[PBEsol on HSE06 bands + SOC] ordered Sc₀.₅Al₀.₅N [P4/mmm, #123] (remark: doubtful): directionally averaged electron mobility at 300 K = 437.8 cm2/V·s, μe,ab (300 K) = 626.4 cm2/V·s, c-axis electron mobility at 300 K = 60.60 cm2/V·s, longitudinal electron mobility (parallel to stress, 300 K) = 626.4 cm2/V·s, mean transverse electron mobility (⊥ to the loading axis, 300 K) = 343.5 cm2/V·s
[PBEsol on HSE06 bands + SOC] TiSi2C3 [I-4m2], +1% biaxial strain in the (001) plane: directionally averaged electron mobility at 300 K = 77.78 cm2/V·s, average electron mobility μe parallel to the strain plane at 300 K = 113.0 cm2/V·s
[PBEsol on HSE06 bands + SOC] InAlPAs [P3m1], +1.5% biaxial strain in the (0001) plane: directionally averaged electron mobility at 300 K = 1026 cm2/V·s, average electron mobility μe parallel to the strain plane at 300 K = 1320 cm2/V·s, out-of-plane electron mobility at 300 K under in-plane strain = 439.4 cm2/V·s, directionally averaged hole mobility at 300 K = 130.1 cm2/V·s, μp (∥ strained plane, avg., 300 K) = 145.6 cm2/V·s, mobility of holes along the normal to the strained plane at T = 300 K = 99.19 cm2/V·s
[PBEsol on HSE06 bands + SOC] rock-salt strontium monosulfide: directionally averaged electron mobility at 300 K = 55.70 cm2/V·s
[PBEsol on HSE06 bands + SOC] LiBC (lithium borocarbide) [P6₃/mmc, #194], under uniaxial strain of +0.5% in the [11̄00] direction: directionally averaged electron mobility at 300 K = 439.4 cm2/V·s, longitudinal electron mobility (parallel to stress, 300 K) = 367.0 cm2/V·s, mean transverse electron mobility (⊥ to the loading axis, 300 K) = 475.6 cm2/V·s, directionally averaged hole mobility at 300 K = 110.5 cm2/V·s, hole mobility parallel to the applied stress at 300 K = 98.26 cm2/V·s, mean transverse hole mobility μh (⊥ loading axis, T = 300 K) = 116.5 cm2/V·s
[PBEsol on HSE06 bands + SOC] rutile germanium(IV) oxide [P4₂/mnm, #136], (100) in-plane biaxial strain of +3%: directionally averaged electron mobility at 300 K = 476.6 cm2/V·s, average electron mobility μe parallel to the strain plane at 300 K = 516.8 cm2/V·s, out-of-plane electron mobility at 300 K under in-plane strain = 396.3 cm2/V·s
[PBEsol on HSE06 bands + SOC] cubic zinc monoselenide, (001) in-plane biaxial strain of -1.6%: directionally averaged electron mobility at 300 K = 821.0 cm2/V·s, average electron mobility μe parallel to the strain plane at 300 K = 823.7 cm2/V·s, out-of-plane electron mobility at 300 K under in-plane strain = 815.6 cm2/V·s, directionally averaged hole mobility at 300 K = 101.0 cm2/V·s, μp (∥ strained plane, avg., 300 K) = 112.2 cm2/V·s, mobility of holes along the normal to the strained plane at T = 300 K = 78.73 cm2/V·s; vs experiment: ZnSe (F-43m): hole mobility = 28 cm²/(V s) (300 K, undoped); unstrained ZnSe (F-43m): electron mobility = 0.053 m²/(V s), or 530 cm²/(V s) (300 K)
[PBEsol on HSE06 bands + SOC] GeSiC2 [R3m], -2.4% biaxial strain in the (11-20) plane (remark: doubtful): directionally averaged electron mobility at 300 K = 800.9 cm2/V·s, average electron mobility μe parallel to the strain plane at 300 K = 827.8 cm2/V·s, out-of-plane electron mobility at 300 K under in-plane strain = 747.0 cm2/V·s, directionally averaged hole mobility at 300 K = 536.7 cm2/V·s, μp (∥ strained plane, avg., 300 K) = 584.8 cm2/V·s, mobility of holes along the normal to the strained plane at T = 300 K = 440.5 cm2/V·s
[PBEsol on HSE06 bands + SOC] 1T-stannic sulfide, at 1.5 GPa: directionally averaged electron mobility at 300 K = 111.2 cm2/V·s, μe,ab (300 K) = 107.5 cm2/V·s, c-axis electron mobility at 300 K = 118.5 cm2/V·s, directionally averaged hole mobility at 300 K = 31.15 cm2/V·s, basal-plane hole mobility at 300 K = 10.52 cm2/V·s, hole mobility parallel to c at T = 300 K = 72.41 cm2/V·s; vs experiment: SnS2 (P-3m1): electron mobility = 46 cm²/(V s) (single crystal, 298 K, n-type, vapor transport, annealed 500 C in <1 atm sulfur); SnS2 (P-3m1) at ambient pressure: electron mobility = 50 cm²/(V s) (single crystal)
[PBEsol on HSE06 bands + SOC] ordered ZnS₀.₅Te₀.₅ [P3m1, #156], (0001) in-plane biaxial strain of -2%: directionally averaged electron mobility at 300 K = 475.3 cm2/V·s, average electron mobility μe parallel to the strain plane at 300 K = 444.7 cm2/V·s, out-of-plane electron mobility at 300 K under in-plane strain = 536.4 cm2/V·s, directionally averaged hole mobility at 300 K = 172.3 cm2/V·s, μp (∥ strained plane, avg., 300 K) = 243.6 cm2/V·s, mobility of holes along the normal to the strained plane at T = 300 K = 29.80 cm2/V·s
[PBEsol on HSE06 bands + SOC] ordered In₀.₅Sc₀.₅N [R3m, #160]: directionally averaged electron mobility at 300 K = 761.9 cm2/V·s, μe,ab (300 K) = 825.2 cm2/V·s, c-axis electron mobility at 300 K = 635.3 cm2/V·s, directionally averaged hole mobility at 300 K = 25.78 cm2/V·s, basal-plane hole mobility at 300 K = 36.20 cm2/V·s, hole mobility parallel to c at T = 300 K = 4.949 cm2/V·s
[PBEsol on HSE06 bands + SOC] wurtzite InN [P63mc], at 3 GPa: directionally averaged electron mobility at 300 K = 4131 cm2/V·s, μe,ab (300 K) = 4433 cm2/V·s, c-axis electron mobility at 300 K = 3528 cm2/V·s, directionally averaged hole mobility at 300 K = 52.72 cm2/V·s, basal-plane hole mobility at 300 K = 59.04 cm2/V·s, hole mobility parallel to c at T = 300 K = 40.08 cm2/V·s; vs experiment: InN (P63mc) at ambient pressure: electron mobility = 3100 cm²/(V s) (300 K), electron mobility = 3100 cm²/(V s) (300 K, Hall mobility, relatively pure samples); InN (wurtzite, P63mc): electron mobility = 3200 cm²/(V s) (298 K, low doping); InN (wurtzite, P63mc) at ambient pressure: hole mobility = 30 cm²/(V s) (300 K)
[PBEsol on HSE06 bands + SOC] GaAl₂N₃ [I4/mmm, #139], (100) in-plane biaxial strain of -2.25%: directionally averaged electron mobility at 300 K = 493.3 cm2/V·s, average electron mobility μe parallel to the strain plane at 300 K = 419.1 cm2/V·s, out-of-plane electron mobility at 300 K under in-plane strain = 641.6 cm2/V·s, directionally averaged hole mobility at 300 K = 80.73 cm2/V·s, μp (∥ strained plane, avg., 300 K) = 107.6 cm2/V·s, mobility of holes along the normal to the strained plane at T = 300 K = 27.03 cm2/V·s
[PBEsol on HSE06 bands + SOC] ordered Ga₀.₅Al₀.₅N [P4/mmm, #123]: directionally averaged electron mobility at 300 K = 1014 cm2/V·s, μe,ab (300 K) = 921.2 cm2/V·s, c-axis electron mobility at 300 K = 1199 cm2/V·s, average electron mobility μe parallel to the strain plane at 300 K = 921.2 cm2/V·s, out-of-plane electron mobility at 300 K under in-plane strain = 1199 cm2/V·s; vs experiment: Ga0.5Al0.5N (alloy, P63mc): electron mobility = 74 cm²/(V s) (film, 4.4e+18 carriers per cm³, n-type, Si-In co-doped)
[PBEsol on HSE06 bands + SOC] YGaN₂ [P4̄m2, #115], (001) in-plane biaxial strain of -1% (remark: doubtful): directionally averaged electron mobility at 300 K = 449.5 cm2/V·s, average electron mobility μe parallel to the strain plane at 300 K = 433.5 cm2/V·s, out-of-plane electron mobility at 300 K under in-plane strain = 481.4 cm2/V·s, directionally averaged hole mobility at 300 K = 38.84 cm2/V·s, μp (∥ strained plane, avg., 300 K) = 27.71 cm2/V·s, mobility of holes along the normal to the strained plane at T = 300 K = 61.10 cm2/V·s
[PBEsol on HSE06 bands + SOC] AlB2N2P [I-4m2]: directionally averaged electron mobility at 300 K = 515.7 cm2/V·s, μe,ab (300 K) = 690.5 cm2/V·s, c-axis electron mobility at 300 K = 166.2 cm2/V·s, directionally averaged hole mobility at 300 K = 177.6 cm2/V·s, basal-plane hole mobility at 300 K = 225.4 cm2/V·s, hole mobility parallel to c at T = 300 K = 82.19 cm2/V·s